Computed values

According to RPBE//rev-vdW-DF2, the bond scission of adsorbed CH₃OH that gives CH₂OH* and H* on tungsten (110) (remark: not checked against measurements) has a reaction energy for separately adsorbed reactants and products of -0.35 eV. At the r2SCAN+rVV10//rev-vdW-DF2 level, splitting of adsorbed CN into adsorbed carbon and adsorbed N on Al-terminated Al₃Ti(110) (remark: not checked against measurements) shows a reaction energy for separately adsorbed reactants and products of -0.45 eV. According to r2SCAN+rVV10, an N atom (bonded to 2 N, and to Ru of the surface) of intact adsorbed benzotriazole on clean RuAl(110) (adsorbate coverage of 1.00 per nm²) has a smallest bonded N–N distance of 1.37 angstrom, a d_max(N–N) of 1.40 angstrom, an interatomic distance of the N-Ru bond (adsorbate to substrate) of 2.13 angstrom and a height relative to the topmost heavy atom of the surface before adsorption of 2.1 angstrom. At the RPBE//rev-vdW-DF2 level, *BHOC(CF₃)(CHC(CF₃)(O)) dissociation to *hfac + *BH on Ir(211) (hfac: hexafluoroacetylacetonate) shows a transition-state energy relative to the adsorbed reactant of 0.78 eV. At the LDA level, wurtzite AlN co-doped with Zn on 2.08% of cation sites and O on 2.08% of anion sites (stress-free, Al₄₇ZnN₄₇O SQS supercell, one configuration) (remark: the same calculation in r2SCAN+rVV10 missed its lab check) shows a high-frequency dielectric constant perpendicular to the c axis of 4.45 and a high-frequency dielectric constant parallel to the c axis of 4.67. According to PBEsol ΔSCF on r2SCAN+rVV10 geometries, a C atom (in C2H6Al; bonded to 3 H and Al; one of 2 alike) of reacted AlHMe2 (split into C2H6Al (on O) and H (on Si)) on amorphous SiO2 with 4.1 OH per nm² (coverage 0.69 per nm²) (remark: not checked against measurements; one small patch, and a learned potential made the glass; the surface is metastable, as it has a lower form; other products may be lower) has a core-level C 1s binding-energy shift (relative to C bonded to 3 H and Al in gaseous AlHMe2) of -0.89 eV. At the PBEsol ΔSCF on r2SCAN+rVV10 geometries level, a B atom (in B2H6; bonded to 3 H, and to O of the surface) of reacted B2H6 (rearranged) on clean monoclinic ZrO₂(-111) surface (adsorbate coverage of 0.75 per nm²) (remark: its lab check passed, but had no case like this; other products may be lower) shows a B 1s binding energy (referenced to the vacuum level of the adsorbate-free surface, calibrated to one measured line) of 195.58 eV. At the HSE06 level, Cu on Hf's site in HfZrO4 in Pc (polar orthorhombic phase, Hf and Zr in alternate (001) planes, charge 0, spin 3/2, about C1 symmetry, nucleus: O with 1 Cu at 2.03 Å, 1 Hf at 2.36 Å and 1 Zr at 2.37 Å, 2.03 Å from the atom with the most spin) (remark: a lower, rearranged state exists) shows a principal component of A(¹⁷O) with the smallest absolute value of 0.73 MHz, a ¹⁷O principal hyperfine coupling constant (middle by magnitude) of 18.7 MHz, a principal component of A(¹⁷O) with the largest absolute value of -111 MHz and a core-polarization contribution to the ¹⁷O isotropic hyperfine coupling constant of 41.9 MHz. According to r2SCAN with a full core hole, an O atom (neighbours In at 2.04 Å (which has 5 O), In at 2.07 Å (5 O), In at 2.16 Å (5 O); 2.89 Å from the defect) at an O vacancy (charge 0; the missing O was bonded to 4 In; nearest metals In at 1.6 Å, In at 2.1 Å, In at 2.1 Å and In at 2.7 Å) in amorphous In2O3 (remark: such values missed their lab check; a learned potential made the glass; it may ionize in a larger cell) has an O K-edge XANES onset shift (same atom, with defect minus without) of -0.28 eV and a change in oxygen K-edge X-ray absorption centroid energy from that of the same atom without the defect of 0.10 eV. According to LDA, polar orthorhombic (Pca21) ZrO2 with Ce on 6.25% of the cation sites (stress-free, one quasi-random Zr30Ce2O64 cell, single domain, axis 1 the long one and 3 along the polarization as counted from fluorite) (remark: not checked against measurements) has a piezoelectric coefficient d33 of -4.0 pm/V, a piezoelectric coefficient d31 of -0.3 pm/V, a piezoelectric coefficient d32 of -2.9 pm/V, a piezoelectric coefficient d15 of -1.5 pm/V, a piezoelectric coefficient d24 of 9.4 pm/V and a d33,f of a substrate-clamped film along the c axis of -5.19 pm/V. According to ωB97X-D3(BJ), gaseous W(CO)4(NCMe)⁺ (doublet, cation of: (acetonitrile)tetracarbonyltungsten) has a Hirshfeld partial charge on tungsten of 0.34 e, a lowest carbonyl ligand Hirshfeld charge q(CO) of 0.07 e, a most positive Hirshfeld fragment charge of any coordinated CO of 0.09 e, a Hirshfeld charge on the acetonitrile ligand of 0.35 e, a net Hirshfeld spin population at the W site of 0.64 and a lowest Hirshfeld ligand spin population ρs(CO) of 0.00. At the RPBE + harmonic transition-state theory on rescaled rev-vdW-DF2 geometries and vibrations level, out-diffusion of hydrogen at the (111) face of copper (the most weakly bound atom of an adsorbed layer of 15.8 H atoms/nm² (8 per cell), with the others left on the surface, from its most stable site up to 2.15 Å deep to that on the surface, no tunneling) (remark: not checked against measurements; metastable, as a structure with another adatom moved lies lower) shows a decadic logarithm of the 200 °C rate coefficient in s⁻¹ of 11.4, a decadic logarithm of the 300 °C rate coefficient in s⁻¹ of 11.7 and a decadic logarithm of the 400 °C rate coefficient in s⁻¹ of 11.9.